Computed values

[MEAM (force field)] MnFeCoNi5 [Pmm2], +2.4% biaxial strain in the (001) plane: energy relative to the unstrained cell = 9.192 meV/atom, mean in-plane stress, positive in tension = 5.227 GPa
[DFT (LDA)] In2Ga2SeTe3 [Fmm2], -0.75% biaxial strain in the (001) plane: energy relative to the unstrained cell = 0.890 meV/atom, mean in-plane stress, positive in tension = -0.613 GPa
[PET-OMAD-S+D3(BJ) (machine-learned potential)] monoclinic GaAlO3 [C2/m], +4.5% shear strain between [001] and [010]: energy relative to the unstrained cell = 3.758 meV/atom, shear stress = 2.704 GPa
[DFT (r2SCAN)] Pb3GeSn2 [Imm2], +4.5% biaxial strain in the (010) plane, other dimensions held (remark: doubtful): energy relative to the unstrained cell = 34.98 meV/atom
[DFT (LDA)] rutile MgF2 [P42/mnm], -3.6% biaxial strain in the (001) plane: energy relative to the unstrained cell = 18.80 meV/atom, mean in-plane stress, positive in tension = -8.190 GPa
[DFT (PBEsol)] ordered In0.5Al1.5O3 [R3], +3% biaxial strain in the (11-20) plane, other dimensions held: energy relative to the unstrained cell = 23.43 meV/atom, mean in-plane stress, positive in tension = 12.79 GPa
[GFN1-xTB (tight binding)] willemite-II Si3N4, +3% biaxial strain in the (001) plane: energy relative to the unstrained cell = 17.29 meV/atom, mean in-plane stress, positive in tension = 8.800 GPa
[DFT (r2SCAN)] SnPb2Si3Ge6 [P31m], -0.8% biaxial strain in the (0001) plane: energy relative to the unstrained cell = 1.551 meV/atom, mean in-plane stress, positive in tension = -1.215 GPa
[CHGNet 0.3.0 (machine-learned potential)] Hf5NbC3N3 [P3m1], +1% biaxial strain in the (0001) plane, other dimensions held: energy relative to the unstrained cell = 4.663 meV/atom, mean in-plane stress, positive in tension = 6.064 GPa
[GFN1-xTB (tight binding)] InGa2As3 [I-4m2], +1.6% biaxial strain in the (001) plane: energy relative to the unstrained cell = 2.761 meV/atom, mean in-plane stress, positive in tension = 1.099 GPa
[PET-OMAD-S+D3(BJ) (machine-learned potential)] MoSSe [P-6m2], +3.6% biaxial strain in the (0001) plane: energy relative to the unstrained cell = 34.56 meV/atom, mean in-plane stress, positive in tension = 8.422 GPa
[PET-OMat-S+D3(BJ) (machine-learned potential)] HfZrSi2O8 [I-4m2], +3% uniaxial strain along [001], other dimensions held: energy relative to the unstrained cell = 13.22 meV/atom, uniaxial stress, positive in tension = 12.37 GPa
[revTPSS] In2GaPSb2 [I-4m2], -1% uniaxial strain along [001]: energy relative to the unstrained cell = 0.518 meV/atom, uniaxial stress, positive in tension = -0.458 GPa
[MACE-MPA-0+D3(BJ) (machine-learned potential)] MgSnN2 [P3m1], -3% biaxial strain in the (0001) plane: energy relative to the unstrained cell = 21.27 meV/atom, mean in-plane stress, positive in tension = -8.423 GPa
[MACE-MPA-0 (machine-learned potential)] Hf2SnGeO8 [Immm], -2.4% biaxial strain in the (001) plane: energy relative to the unstrained cell = 23.92 meV/atom, mean in-plane stress, positive in tension = -14.12 GPa
[SevenNet-l3i5 (machine-learned potential)] Nb2ZrO6 [Immm], -2.25% biaxial strain in the (001) plane, other dimensions held: energy relative to the unstrained cell = 19.70 meV/atom, mean in-plane stress, positive in tension = -13.12 GPa
[PBE+D3(BJ)] ordered Al0.75In0.25P [P-43m], -1% uniaxial strain along [001]: energy relative to the unstrained cell = 0.505 meV/atom, uniaxial stress, positive in tension = -0.742 GPa
[EAM (force field)] CoNi3Al4 [P4/mmm], +1.5% biaxial strain in the (001) plane: energy relative to the unstrained cell = 0.636 meV/atom, mean in-plane stress, positive in tension = 0.558 GPa
[MACE-MPA-0 (machine-learned potential)] ordered TiSi0.5Ge0.5 [C2/m], -2.4% biaxial strain in the (010) plane: energy relative to the unstrained cell = 10.25 meV/atom, mean in-plane stress, positive in tension = -4.609 GPa
[DFT (r2SCAN)] Sr2ZrTiO6 [I4/m], +1% uniaxial strain along [001], other dimensions held: energy relative to the unstrained cell = 1.361 meV/atom, uniaxial stress, positive in tension = 3.329 GPa
[DFT (PBE)] HfSiC2 [P6_3mc], +1.6% biaxial strain in the (0001) plane, other dimensions held: energy relative to the unstrained cell = 6.728 meV/atom, mean in-plane stress, positive in tension = 5.545 GPa
[MACE-MPA-0 (machine-learned potential)] CdGeN2 [P3m1], +3% biaxial strain in the (10-10) plane, other dimensions held: energy relative to the unstrained cell = 22.27 meV/atom, mean in-plane stress, positive in tension = 7.852 GPa
[DFT (r2SCAN)] Sn2Ge3SiN8 [Cm], +1.5% biaxial strain in the (001) plane: energy relative to the unstrained cell = 8.051 meV/atom, mean in-plane stress, positive in tension = 7.701 GPa
[PET-OMAD-S (machine-learned potential)] ZrTi4Nb3N8 [R3m], +3% uniaxial strain along [0001]: energy relative to the unstrained cell = 7.604 meV/atom, uniaxial stress, positive in tension = 7.964 GPa
[SevenNet-0 (machine-learned potential)] Li2TaNbO6 [C2], -1.5% biaxial strain in the (001) plane: energy relative to the unstrained cell = 3.732 meV/atom, mean in-plane stress, positive in tension = -3.253 GPa
[PET-MAD-S 1.6 (machine-learned potential)] ordered Cd0.5Zn0.5Te [P-4m2], +1.6% uniaxial strain along [001], other dimensions held: energy relative to the unstrained cell = 1.568 meV/atom, uniaxial stress, positive in tension = 0.973 GPa
[MACE-MPA-0+D3(BJ) (machine-learned potential)] cuprite-type Ag2O, +1.6% biaxial strain in the (001) plane, other dimensions held: energy relative to the unstrained cell = 3.812 meV/atom, mean in-plane stress, positive in tension = 2.038 GPa
[PET-MAD-S 1.6 (machine-learned potential)] ordered CdS0.6Se0.4 [R3m], -1.5% biaxial strain in the (11-20) plane, other dimensions held: energy relative to the unstrained cell = 4.772 meV/atom, mean in-plane stress, positive in tension = -1.941 GPa
[DFT (PBEsol)] YSc2InN4 [I-4m2], -3% uniaxial strain along [110], other dimensions held: energy relative to the unstrained cell = 13.54 meV/atom, uniaxial stress, positive in tension = -11.75 GPa
[RPBE] InAlGa2N3P [Pm], -1% biaxial strain in the (001) plane: energy relative to the unstrained cell = 2.365 meV/atom, mean in-plane stress, positive in tension = -2.471 GPa
[DFT (PBE)] ordered Sn0.5Ge0.5Te [Pm], +1% biaxial strain in the (001) plane: energy relative to the unstrained cell = 1.451 meV/atom, mean in-plane stress, positive in tension = 0.814 GPa
[PET-OMAD-S (machine-learned potential)] ordered Cd0.125Zn0.875Te [R3m], -1% biaxial strain in the (0001) plane: energy relative to the unstrained cell = 1.756 meV/atom, mean in-plane stress, positive in tension = -0.985 GPa